HfO2 (Pca21), La on Hf's site next to Si on Hf's site, charge 0, spin 1/2, about C1 symmetry | r2SCAN on HSE06 geometries (remark: a lower, rearranged state exists; the electron may be partly the host's own) | N↑ − N↓ summed over all Hf atoms -0.02 electrons | N↑ − N↓ summed over all La atoms 0.01 electrons | N↑ − N↓ summed over all O atoms 1.01 electrons | N↑ − N↓ summed over all Si atoms 0.00 electrons